Simulation summary

A Ga atom (bonded to 4 O; 3.30 Å from the defect) at interstitial H (charge +1; as a hydroxyl; nearest metals Zn at 2.4 Å, Zn at 2.4 Å, Zn at 2.4 Å, Zn at 2.6 Å and In at 2.7 Å) in a-In–Ga–Zn–O with cation ratio In:Ga:Zn = 1:1:4 was studied in HSE06 on r2SCAN geometries (remark: such values missed their lab check; a learned potential made the glass; includes a lasting rearrangement of the glass), where its C_Q(⁷¹Ga) equals 16.3 MHz.

the Ge(OH)3-SiH3 cluster model of SiGe at the second transition state of Ge–Si cleavage by HF(aq) with H3O⁺(aq) (3 further explicit waters, etchant at 1 mol/L, its parts already together, associative path; at this point: Ge-Si breaks and 3 H transfers) was studied in ωB97M-V/SMD//B3LYP-D4, where its Wiberg index of the scissile Ge–Si bond to the leaving group equals 0.12, its partial charge on the central Ge from IAO population analysis equals 1.82 e and its partial charge on the leaving silicon from intrinsic atomic orbital analysis equals -0.23 e.

Within RPBE//rev-vdW-DF2, the reaction Ir(C2H4)2(Cp)* → Ir(C2H4)(Cp)* + C2H4* on Ir(211) precovered with 1.6 (Cp) per nm² (supercell area of 1.82 nm²) is found to have a transition-state energy relative to the gas-phase reactant of 1.26 eV.

The V_O-Mg_Zn associate in wurtzite zinc oxide [#186] (overall spin moment 1 μB when the defect charge is +1, 0 μB when it is 0) was studied in r2SCAN + one-dimensional multiphonon theory with HSE06 coupling (remark: one charge is never the lowest (negative U); the pair isn't bound at some charges; near or past the s-wave limit, so it only shows fast capture; such values missed their lab check badly, and real capture can be far faster), where its electron capture cross section by direct multiphonon emission at 300 K for the defect in charge state +1 equals 1.8e-12 cm².

the sublimation Al3(C6H18PSi2)3H6(s) → Al3(C6H18PSi2)3H6(g) (C6H18PSi2 has SMILES C[Si](C)(C)[P-][Si](C)(C)C) (molecular crystal, space group P63) was studied in rev-vdW-DF2 (remark: this method missed its lab check on differences between like compounds; probably too high, as the crystal has no thermal expansion or disorder), where its molar entropy of sublimation at T = 298 K and p = 1 bar equals 266 J/(mol K).

The H_i-Si_Zr associate in m-zirconium dioxide (charge 0, spin 1/2, about C1 symmetry, nucleus: Zr with 7 O at 2.04 to 2.27 Å, 3.37 Å from the atom with the most spin) was studied in r2SCAN on HSE06 geometries (remark: this charge is never the stable one; the isotropic part is numerically unsure by about 3 MHz; the isotropic part lacks core polarization; in a test radical the isotropic part was over 25% off the all-electron value), where its ⁹¹Zr Fermi contact term A_iso equals -6.46 MHz.

Within r2SCAN, an O atom (bonded to 2 In and 2 Zn; 3.61 Å from the defect) at interstitial H (charge +1; as a hydroxyl; nearest metals Ga at 2.2 Å, Zn at 2.4 Å, Zn at 2.6 Å, Ga at 2.9 Å and In at 2.9 Å) in amorphous In-Ga-Zn oxide (In:Ga:Zn = 2:1:3) (remark: such values missed their lab check; a learned potential made the glass) is found to have a ¹⁷O C_Q of 3.09 MHz and a quadrupole asymmetry parameter η of 0.36.

Within r2SCAN on r2SCAN+rVV10 geometries, the reaction Al-O + H2 → Al-H + H-O of one molecule with one Al-O bond in HfAl2O5 (amorphous) (reaction at the bond whose TS lies lowest of those examined) (remark: barely checked against measurements; a learned potential made the glass; probably about 0.2 eV too low, to judge by coupled cluster on molecules; the search is unsure in glasses with a metal) is found to have an E_a (from the molecule's lowest state next to the bond) of 0.19 eV.

Within r2SCAN+rVV10, the band of the symmetric W-F stretch of F bonded to W (one mode per cell) at the reacting site after the step WF6 → WF5* + F* on Ru(0001) covered by a quarter monolayer of hcp-hollow O in a (2×2) structure (1.0 nm² surface cell) (remark: the product may have lower forms) is found to have an average length of the stretching bonds of 1.833 Å and a longitudinal interatomic force constant (Cartesian IFC) of the bond of 30.1 eV/Å².

[Ba(C10H12N2O8)(H2O)2]²⁻ in aqueous solution (roughly dodecahedral, singlet, ligand bound by 2 amine N and 4 carboxyl O; ligand, in any protonation state: ethylenediaminetetraacetate) was studied in B3LYP-D4/C-PCM with no outer waters, where its internuclear distance between the most positively charged H and the O bonded to it equals 0.970 Å, its zero-point vibrational energy (ZPVE) equals 737.6 kJ/mol and its co-ordination number of the barium centre equals 8.

Within harmonic transition-state theory on RPBE//rev-vdW-DF2, the reaction Ni(CH2CHCH2)2* → Ni(CH2CHCH2)(CH2CHCH)* + H* on Si-terminated NiSi2(111) precovered with 5.2 CH3 per nm² (1.15 nm² cell) (remark: may be too fast, as any rise to the separated fragments isn't counted) is found to have a log10 γ (reaction probability per gas-phase collision with the surface, no blocking by the layer, 300 °C) of -22.9.

Within r2SCAN on HSE06 geometries, Au on Si's site in 3C-SiC [F-43m] (3C polytype, charge 0, spin 3/2, about Td symmetry, nucleus: Si with 4 C at 1.85 to 1.89 Å, 3.12 Å from the atom with the most spin, mean of 12 alike) is found to have a N↑ − N↓ in the atom's Voronoi cell of 0.015 electrons.

The Rh_i defect in wurtzite gallium nitride [#186] (charge +2, spin 1/2, about Cs symmetry, nucleus: N with 4 Ga at 1.94 to 2.06 Å and 1 Rh at 2.28 Å, 2.28 Å from the atom with the most spin) was studied in HSE06, where its PAW-sphere p spin population of the atom equals 0.068 electrons.

gaseous WH(SiH2Cl)Cp2 was studied in ωB97X-D3(BJ), where its electric dipole magnitude equals 4.89 D.

C on N's site next to C on Si's site in β-Si3N4 [P63/m] (in its lowest form at each charge) was studied in HSE06 (remark: not checked against measurements), where its Ω_rel at q = 0 equals -7.5 Å^3.

Within HSE06, Mg on Hf's site next to S on O's site in monoclinic HfO2 [P21/c] (in its lowest form at each charge) (remark: its two charges lie on unlike sites or axes; not checked against measurements) is found to have a defect level E(0/-2) − E_v, hydrostatic strain with ΔV/V₀ = -1.5% of 2.612 eV, a defect level E(0/-2) − E_v, hydrostatic strain with ΔV/V₀ = +1.5% of 2.623 eV, a thermodynamic transition level ε(0/-2) relative to the valence band maximum under -2% biaxial strain in the (001) plane of 2.774 eV, a thermodynamic transition level ε(0/-2) relative to the valence band maximum under +2% biaxial strain in the (001) plane of 2.539 eV and a CTL (0/-2) referenced to the valence band edge at +1% strain, uniaxial loading along [100] of 2.643 eV.